Within r2SCAN+rVV10, the etch step *TiCl + HCl(g) → *TiCl-Cl + H (on 1 O) (HCl splitting its H-Cl bond; once the site has reacted with 1 HCl) on bare tetragonal SrTiO3(001), TiO2-ended (1.21 nm² cell) (remark: other bonds change too; the product isn't quite the equation's) is found to have a reaction ZPE change, ΔZPE_rxn (product minus separated reactants) of 0.16 eV. the transition state of the gas-phase silylation Sc(acac)3 + SiH4 → Sc(SiH3)(acac)2 + Hacac (singlet path; Hacac: acetylacetone (enol), acac: acetylacetonate) was studied in ωB97X-D3(BJ), where its imaginary frequency ν‡ (absolute value) equals 98 cm-1 and its Hirshfeld partial charge summed over the first reactant's atoms equals 0.21 e. non-crystalline Ga₂O₃ (defect-free, melt-quenched sample 8) was studied in LAK ΔSCF on r2SCAN geometries (remark: such values missed their lab check; a learned potential made the glass), where its change in the average O 1s − Ga 2p binding energy difference relative to crystalline β-Ga₂O₃ equals -0.10 eV. The Al-Se pair (Al_Si–Se_Si) in diamond cubic Si (space group Fd-3m, cubic) (charge 0, spin 1/2, about C3v symmetry, nucleus: Si with 3 Si at 2.34 Å and 1 Se at 2.50 Å, with the most spin, mean of 3 alike) was studied in PBEsol on HSE06 geometries (remark: probably depends on the cell's size; the isotropic part lacks core polarization), where its ²⁹Si isotropic hyperfine coupling constant equals -19.1 MHz and its axial spin-dipolar term b of the ²⁹Si A-tensor (A∥ = a_iso + 2b) equals -10.3 MHz. Within r2SCAN with HSE06 band edges + a polaron self-interaction correction, B substituting for Sn in inverse spinel Zn₂SnO₄ (space group P4₁22, tetragonal) (remark: such peaks were too low in GaN; this method missed its lab check on levels) is found to have a PL band maximum ħω_max for radiative capture of a CBM electron in charge state 0 of 0.97 eV. Within HSE06 (partly with r2SCAN force constants) + T-matrix and Boltzmann transport, W substituting for C in 4H-SiC (4H, W on the C(h) site, off-center (interstitial–vacancy-like), q = +3, 1 unpaired electron, 1×10²⁰ cm⁻³, no free-carrier scattering, direction-averaged) (remark: the same calculation in r2SCAN missed its lab check on dopants that give free carriers; the defect's scattering is probably a little low; leaves out scattering by the defect's spin or reorientation; from a small supercell, whose images affect the defect strongly) is found to have a κ_lat(200 K) of 121 W/(m K), a κ_lat(400 K) of 72.9 W/(m K) and a κ_lat(600 K) of 56.9 W/(m K). Within DFT-PBEsol, the band of the antisymmetric C-H stretch of CH3 bonded to C (2 modes per cell) at the reacting site after the step Ru(EtCp)2 → C14H17Ru* + H* (Ru(EtCp)2 dissociates at a C-H bond of an ethyl's CH3) on pristine Ir(111) (cell area 1.0 nm²) (remark: not checked against measurements; the product may have lower forms) is found to have a per-cell infrared absorption intensity for light polarized normal to the surface of 3.8 km/mol. The etch step *Ga + *AsH2 + HCl(g) → *Ga-Cl + AsH3(g) (HCl turning AsH2 into AsH3; once the site has reacted with 2 HCl) on adsorbate-free GaAs(110) (1.35 nm² surface cell) was studied in HSE06-D3(BJ)//r2SCAN+rVV10 (remark: its k-points omit Γ, so the gap may be too wide), where its lowest unoccupied energy level of the slab relative to vacuum after the reaction step and removal of any gaseous product equals -4.55 eV. Mo migration by the vacancy mechanism in Ni (space group Fm-3m) (path: the lowest for long-range travel, on Ni's site, paired with a vacancy of Ni) was studied in RPBE (remark: a rival form or path lies close; this method missed its lab check), where its diffusion barrier at -1.5% volume change under isotropic (hydrostatic) strain equals 1.075 eV, its diffusion barrier at +1.5% volume change under isotropic (hydrostatic) strain equals 1.089 eV, its lowest migration barrier over all orientations under -2% biaxial strain in the (111) plane equals 1.006 eV, its lowest migration barrier over all orientations under +2% biaxial strain in the (111) plane equals 1.032 eV, its activation energy for migration in the most favorable orientation, uniaxially stressed along [100] to -1% strain equals 1.042 eV and its activation energy for migration in the most favorable orientation, uniaxially stressed along [100] to +1% strain equals 1.012 eV. Within DFT-PBEsol, Be migration by the vacancy mechanism in hexagonal La2O3 (space group P-3m1) (path: the lowest for long-range travel within one plane, on La's site, paired with a vacancy of La, charge -4) (remark: the pair may not be bound; a rival form or path lies close; not checked against measurements) is found to have a ΔP_min, lowest principal value of the transition-state elastic dipole tensor less the orientational average of the ground-state one (P > 0 for expansion) of 4.1 eV, a ΔP2 (ΔP1 ≤ ΔP2 ≤ ΔP3), principal values of the saddle-point elastic dipole minus the orientation-averaged ground-state dipole, positive = expansive of 6.8 eV and a maximum eigenvalue of the elastic dipole difference P_saddle − ⟨Pgs⟩, with ⟨ ⟩ the average over orientations (positive = expansive) of 22.0 eV. Within DFT-r2SCAN, the C-Si pair (C_O–Si_Zr) in monoclinic ZrO₂ (charge +3, at a 3-fold site of O, C1 symmetry, atom: the defect's Si, with 4 O and 1 C as neighbours) is found to have a maximum eigenvalue of the atom's 3×3 on-site Hessian block (all other atoms frozen) of 40.6 eV/Å², a middle eigenvalue of the on-site force-constant matrix with all other atoms held fixed of 29.3 eV/Å² and an on-site force constant along the softest direction (all other atoms fixed) of 20.0 eV/Å². Within DFT-r2SCAN, B diffusing interstitially in Mo₂C (space group Pbcn, orthorhombic) (highest-energy TS for 3D migration, B coordination: 1 C + 2 Mo) is found to have an energy ħω of the lower of the two B modes transverse to the diffusion path (frozen lattice) of 88 meV and a higher vibrational energy ħω of B perpendicular to the migration path (host atoms fixed) of 121 meV. Within r2SCAN+rVV10, C substituting for Sb in stibnite (Sb₂S₃) (substitutional on Wyckoff letter c (multiplicity 4), sulfur coordination number 5, mean neighbour distance 2.70 Å) is found to have a net atomic charge of C from Bader analysis, defect charge state +1 of -0.52 e, a net atomic charge of C from Bader analysis, defect charge state 0 of -0.46 e and a net atomic charge of C from Bader analysis, defect charge state -1 of -0.49 e. A Zn atom (bonded to 4 O at 1.91 to 2.04 Å) in a-InGaZnO (In:Ga:Zn = 1:2:1) (defect-free, melt-quenched sample 6) was studied in HSE06 on r2SCAN geometries (remark: such values missed their lab check; a learned potential made the glass), where its ⁶⁷Zn C_Q equals -16.3 MHz. Within binary-encounter-Bethe (BEB) theory on Hartree-Fock orbitals with an ωB97M-V threshold, gaseous SiFI (name: fluoroiodosilylene) (remark: this method missed its lab check) is found to have a peak electron-impact total ionization cross section (TICS) of 9.08 Å². Within DFT-r2SCAN, an O vacancy near the interface of amorphous Al2O3 on ZnO(11-20) (5.6 Å into the ZnO from interface 2, at a site bonded to 4 Zn) (remark: one site in one model; the same calculation in HSE06 missed its lab check) is found to have a Hubbard U of the defect level, U_eff, with q = +1 as the middle charge state of -0.58 eV. The Al-Zr pair (Al_In–Zr_In) in bixbyite In₂O₃ (q = +1, In sites with In–O = 2.18 Å (×6) and In–O = 2.13–2.23 Å (×6), respectively) was studied in DFT-r2SCAN, where its Q_O (Bader, single atom at r = 0.8 Å from the defect centre) equals -1.40 e, its Q_O (Bader, single atom at r = 2.4 Å from the defect centre) equals -1.37 e, its average net Bader charge of 2 oxygen atoms at a distance of 2.5 Å from the defect centre equals -1.31 e, its Q_O (Bader, single atom at r = 2.6 Å from the defect centre) equals -1.38 e, its Q_In (Bader, single atom at r = 2.7 Å from the defect centre) equals 1.92 e and its Q_O (Bader, single atom at r = 2.9 Å from the defect centre) equals -1.38 e. an intact Si–O bond near the interface of HfO₂/SiO₂ on Si₀.₇₅Ge₀.₂₅(001) strained to match Si (1.7 Å into the amorphous SiO2 from interface 1, the upper (001) face of Si0.75Ge0.25 against SiO2, total charge 0, reaction: among the atoms of Si-O + H2, a step that breaks Hf-H and H-H and forms O-H and Si-H) was studied in RPBE (remark: one path at one site in one model; not checked against measurements), where its energy of the initial state with respect to the neutral site plus free H₂ equals 0.00 eV and its energy of the final state with respect to the neutral site plus free H₂ equals 2.01 eV. the aqueous oxidation of the Si-H bond of SiH2(GeH3)-H (a cluster model of SiGe) by peracetic acid with HF (3 further explicit waters, etchant at 1 mol/L, its parts already together, multistep oxidation) was studied in LC-ωPBE-D3(BJ)/SMD//B3LYP-D4 (remark: this method missed its lab check; no saddle was found, so a constrained structure stands in for it; in ωB97M-V/SMD it lies below a neighboring minimum, so is no barrier from that side), where its G_rel of the Si–O bond-forming, H-transfer transition state TS1 (25 °C, zero at separated reactants) equals 103.5 kJ/mol. Within PBEsol on HSE06 geometries, Y on Ti's site next to interstitial H in anatase TiO2 (space group I41/amd) (charge +1, spin 1/2, about Cs symmetry, nucleus: Y with 6 O at 2.14 to 2.34 Å, part of the defect, 2.34 Å from the atom with the most spin) (remark: a lower, rearranged state exists; the isotropic part lacks core polarization) is found to have a ⁸⁹Y Fermi contact coupling a_iso of 4.04 MHz and an axial component b of the ⁸⁹Y hyperfine tensor (where A∥ = a + 2b) of -0.35 MHz. Within ωB97M-V//ωB97X-D3(BJ), the product complex of the gas-phase protolysis Sn(N(CH₃)₂)4 + CH₃OH → Sn(N(CH₃)₂)3(CH₃O) + HN(CH₃)₂ (in the singlet electronic state) (remark: not checked against measurements) is found to have a H − H(separated reactants) at 298 K of -70.3 kJ/mol. polar orthorhombic (Pca21) ZrO2 with La on 12.5% of the cation sites and compensating vacancies on 3.12% of the O sites (clamped to the polar phase's (001) plane at -2% biaxial strain, in its own lowest orientation, one quasi-random Zr28La4O62 cell) was studied in DFT-r2SCAN (remark: not checked against measurements; the best-oriented polar phase is strongly distorted), where its ΔE relative to the m-phase film equals -28.3 meV per formula unit. A surface Pd atom (bonded to H and 9 Pd, and to Si of the adsorbate; 0.1 Å above the adsorbate-free surface's top heavy atom) beside reacted SiH2I2 (split into SiH (on Pd), H (on Pd) and 2 × I (on Pd)) on bare Pd(111) surface (adsorbate coverage of 0.95 per nm²) was studied in r2SCAN+rVV10 (remark: other products may be lower), where its d(Pd–H) equals 1.84 angstrom, its smallest bonded Pd–Pd distance equals 2.73 angstrom, its length of the longest palladium–palladium bond equals 2.85 angstrom and its Pd–Si bond length to the adsorbate equals 2.25 angstrom. Within HSE06-D3//r2SCAN+rVV10, GaMe3 adsorbed on bare GaSb(110) (coverage 0.63 per nm², intact) (remark: the same calculation in r2SCAN+rVV10 missed its lab check; at best metastable, as a reacted form is lower in r2SCAN+rVV10) is found to have a ΔE_ads (negative means binding) of -1.06 eV.